DFT results

gaseous [W(OMe)5]2 / ωB97M(2)//PBE0-D3(BJ) (remark: a ground state's spin is unsure) / singlet–triplet energy difference E(S) − E(T) -50.6 kJ mol⁻¹
gaseous RuO(tmm)(CO)2, tmm: trimethylenemethane / PW6B95-D3(BJ)//ωB97X-D3(BJ) (remark: the singlet is spin-contaminated, so the true gap may be twice this; a species has a lower, rearranged form) / singlet energy relative to the triplet 32.1 kJ mol⁻¹
gaseous Co(OSi(OH)3)(CO)2 / r²SCAN-D4//ωB97X-D3(BJ) / singlet energy relative to the triplet 7.1 kJ mol⁻¹
gaseous PtClF5 / ωB97M-V//ωB97X-D3(BJ) (remark: the singlet is spin-contaminated, so the true gap may be twice this; strong spin-orbit coupling is left out) / singlet energy relative to the triplet 7.4 kJ mol⁻¹
gaseous Mo(HCOO)(OH)Cl2 / r²SCAN-D4//ωB97X-D3(BJ) (remark: the singlet is spin-contaminated, so the true gap may be twice this) / singlet energy relative to the triplet 43.1 kJ mol⁻¹
gaseous Ni(acac)Cl, acac: acetylacetonate / PW6B95-D3(BJ)//ωB97X-D3(BJ) (remark: the singlet is spin-contaminated, so the true gap may be twice this) / singlet energy relative to the triplet 33.9 kJ mol⁻¹
gaseous RuO(C2H5)Cp(CO) / PW6B95-D3(BJ)//ωB97X-D3(BJ) (remark: the singlet is spin-contaminated, so the true gap may be twice this) / singlet energy relative to the triplet 10.4 kJ mol⁻¹
gaseous Mo(OiPr)4 / PBE0-D3(BJ) (remark: a ground state's spin is unsure) / singlet–triplet energy difference E(S) − E(T) 16.5 kJ mol⁻¹